Formula	Symmetry	Theory	Result
Hg2GeSiP4	I-4	r2SCAN shifted to the HSE06 gap	refractive index at 589 nm (across c) 4.26; refractive index at 589 nm (along c) 4.33
Sc6SnAs2S3	C2/m	DFT-r2SCAN	mean Bader charge (Sc) 1.63 e; mean Bader charge (Sn) -1.58 e; mean Bader charge (As) -1.78 e; mean Bader charge (S) -1.55 e
C6H12Cl4N2O2Sn	P-1	r2SCAN+rVV10	bulk over shear modulus 2.15; longitudinal sound speed 3.05 km/s; transverse sound speed 1.63 km/s; mean sound speed 1.82 km/s; Debye temperature 238 K; minimum lattice thermal conductivity 0.67 W/(m K)
Cu2MgAsSe4	I-42m	DFT-r2SCAN	calculated band gap 0.00 eV
Ca8As5At	I-4	r2SCAN+rVV10	energy above hull 13 meV/atom; density 4.07 g/cm³; formation energy with spin-orbit coupling -1.399 eV/atom
HfVZn4	F-43m	DFT-r2SCAN	mean Bader basin volume (Hf) 15.8 Å³; mean Bader basin volume (V) 14.0 Å³; mean Bader basin volume (Zn) 15.1 Å³
C8H20N22O6	P-1	r2SCAN+rVV10	electron mass (at 4° from a) 9.7 m_e; electron mass (at 6° from the normal to the ac plane) 25 m_e
Pt2MnGa	P4/mmm	DFT-r2SCAN	unscreened plasma energy of free electrons 4.92 eV; least unscreened plasma energy over polarisations 3.45 eV; lowest plasmon 13.61 eV; sunlight absorbed by an opaque piece 42 %; daylight through a 10 nm film 28 %; width of hyperbolic range 0.00 eV
Ca2LaAu6	P6/mmm	DFT-r2SCAN	wavelength (dip in reflectance) 400 nm; reflectance (dip in reflectance) 29 %
PbZn2F6	P-31m	DFT-r2SCAN	electron density of states mass 0.58 m_e; effective density of conduction states at 300 K 1.1e+19 per cm³; distance to the next conduction band 2.09 eV; hole mass 1.4 m_e; hole density of states mass 2.1 m_e; effective density of valence states at 300 K 7.7e+19 per cm³
Tb4FeGa12	Im-3m	DFT-r2SCAN	interband ε2 (0.5 eV) 102; interband ε2 (0.75 eV) 54; interband ε2 (1 eV) 50; interband ε2 (1.25 eV) 42; interband ε2 (1.5 eV) 35; interband ε2 (2 eV) 27
Hf2Zr3Co2	C2/m	DFT-r2SCAN	states at the Fermi level 0.97 per eV per atom